BiKSSe (R3m)
functional: GGA-PBEsol
lowest optical phonon at the zone centre (negative if imaginary): 70.72 cm⁻¹

Ti8Al2C3N3 (P3m1)
functional: HISS
density of states within about 0.4 eV of the Fermi level: 0.309 states/eV per atom

Ba3LaAg4 (P4/mmm), (110) surface, 13.9 Å film
functional: MACE-MPA-0 (machine-learned potential)
surface energy: 0.41 J/m2

Pd₂Pt₆La₂P (Cm), neutral lanthanum self-interstitial, supercell size: 33 atoms, reference: pure elements
functional: r²SCAN
remark: doubtful: the cell, or its vacuum, may be too small for this result
formation energy: 1.69 eV

CuYCaTe₃ (Cmcm), zirconium at the yttrium position, site fraction 1/6
functional: HSE
calculated widest gap near the Fermi level: 0.770 eV
calculated gap between filled and empty levels: 0.000 eV

V₃P (Pm3̄n), neutral oxygen interstitial defect, 32-atom host supercell
functional: GGA-PBEsol
remark: doubtful: the average over energy may be far from the value at the Fermi level itself, and can even change the other way
density of states within about 0.4 eV of the Fermi level: 0.621 states/eV per atom

GaCr₂V₂Se₈ (Imm2)
functional: r²SCAN+rVV10
remark: doubtful: the cell's symmetry or starting geometry may have kept it from a lower structure
density of states within about 0.4 eV of the Fermi level: 0.270 states/eV per atom
spin polarisation near the Fermi level: 96.30 %

Al₃CuY₂ (P6₃/mmc), (101̄0) surface, 14.3 Å thick layer
functional: BEEF-vdW
density of states within about 0.2 eV of the Fermi level: 0.730 states/eV per atom

Al₂GaSb₃ (Cc)
functional: GGA-PBEsol
volume: 29.0 Å³/atom

ZnKSb (P6̄m2), (112̄0) surface, 4.5 Å thick layer
functional: r²SCAN+SOC
ionization potential: 3.38 eV

Mn6FeGaN2 (Fm-3m), P substituting for N, 1 in 8
functional: HSE
net spin moment of the cell: 99.18 μB
largest spin moment on one atom: 3.593 μB

Co2Pt7 (Fmmm)
functional: r²SCAN+rVV10
density of states within about 0.2 eV of the Fermi level: 0.788 states/eV per atom
spin polarisation near the Fermi level: -27.47 %
largest spin moment on one atom: 2.310 μB

Chevrel-phase AgMo₆Se₈, neutral silver on the selenium site (next to 1 Ag and 3 Mo), supercell size: 30 atoms, reference: pure elements
functional: PET-MAD-S 1.6 (machine-learned potential)
formation energy: 2.08 eV

CoRu₄, (0001) thin film, approximately 11 Å thick, {111} in cubic notation, with copper replacing the outermost ruthenium
functional: GGA-PBEsol
density of states within about 0.2 eV of the Fermi level: 1.240 states/eV per atom
spin polarisation near the Fermi level: 9.07 %
largest spin moment on one atom: 1.279 μB

Sc₇Y (Fm3̄m), zirconium at the yttrium position, site fraction 1/4
functional: TM
remark: doubtful: it includes the strain energy of another functional's geometry
substitution energy: -0.23 eV

Sn₂CuSb₃ (Cc), lead at the tin position (site 2 of 2), site fraction 1/12
functional: vdW-DF-cx
density of states within about 0.4 eV of the Fermi level: 0.196 states/eV per atom